Computed values

SnRhCuS<sub>4</sub> (Imma) was studied in r²SCAN, where its Sn 5p electron count per atom (filled states) equals 1.9, its S 3p electron count per atom (filled states) equals 4.6 and its centroid of the occupied S 3p PDOS (E<sub>VBM</sub> = 0) equals -3.61 eV. Within r²SCAN, Au<sub>2</sub>Pd<sub>2</sub>Mg (C2/m) is found to have a Pd 4d electron count per atom (filled states) of 9.5, a centroid of the occupied Pd 4d PDOS (E<sub>F</sub> = 0) of -2.42 eV, an Au 5d electron count per atom (filled states) of 9.8 and a centroid of the occupied Au 5d PDOS (E<sub>F</sub> = 0) of -4.51 eV. Within r²SCAN+U, SrCaMnP<sub>2</sub>O<sub>8</sub> (P-1) is found to have a Mn 3d electron count per atom (filled states) of 5.2, a centroid of the occupied Mn 3d PDOS (E<sub>VBM</sub> = 0) of -2.10 eV, a P 3p electron count per atom (filled states) of 1.0, a centroid of the occupied P 3p PDOS (E<sub>VBM</sub> = 0) of -5.74 eV, an O 2p electron count per atom (filled states) of 5.1 and a centroid of the occupied O 2p PDOS (E<sub>VBM</sub> = 0) of -3.49 eV. Within r²SCAN, AlMo (P4/nmm) is found to have a Mo 4d electron count per atom (filled states) of 5.3, a centroid of the occupied Mo 4d PDOS (E<sub>F</sub> = 0) of -2.22 eV, an Al 3p electron count per atom (filled states) of 2.1 and a centroid of the occupied Al 3p PDOS (E<sub>F</sub> = 0) of -3.43 eV.